Simulation summary

LuTiTaO<sub>6</sub> (P2<sub>1</sub>/c), temperature: 300 | Boltzmann equation in the hybrid HSE06 | average lattice thermal conductivity at 300 K from the Boltzmann transport equation (HSE06): 3.02 W/(m K) | lattice contribution to the thermal conductivity at 300 K, minimized over direction (Boltzmann equation, HSE06 hybrid functional): 2.38 W/(m K) | κ<sub>L</sub> anisotropy (max/min) at 300 K from the HSE06 phonon BTE: 1.69 | average phonon broadening relative to mode frequency at 300 K from the BTE with the HSE06 hybrid functional: 2.12 % | relative coherence contribution to the lattice thermal conductivity at 300 K (BTE, HSE06): 17.22 %
AuTl<sub>2</sub>Bi (Cmcm) | Meep, on r2SCAN+rVV10 | polarization extinction ratio (PER) of the wire grid at 248 nm: 17.9 dB | TM transmittance of the wire-grid polarizer at 248 nm: 46 %
CdI2-type GeI2 (P-3m1) | r2SCAN+rVV10 | incompressibility: 18 GPa
Ba<sub>2</sub>ZnO<sub>3</sub> (C2/c) | HSE06, on the structure from r2SCAN, of the electrons alone, at long wavelengths | HSE06 birefringence: 0.040 | refractive index from the HSE06 hybrid functional: 1.946
P<sub>2</sub>Te<sub>3</sub>O<sub>11</sub> (P2<sub>1</sub>/c) | r2SCANh | computed E<sub>g</sub>^dir: 4.84 eV | computed energy gap including spin-orbit interaction: 4.75 eV | ρ: 4.59 g/cm^3 | energy above the convex hull of competing phases: 2 meV/atom
pyrochlore terbium stannate | r²SCAN | E<sub>f</sub>: -2.9 eV per atom
Mg<sub>2</sub>HgTe<sub>3</sub> (Cc) | r2SCAN with independent particles and G0W0's gap, where absorption reaches 1 per μm | absorption onset (α = 1 μm⁻¹): 2.54 eV
Cu<sub>2</sub>TiSe<sub>3</sub> (C2/m) | r2SCAN+rVV10 | E<sub>f</sub>: -0.8 eV per atom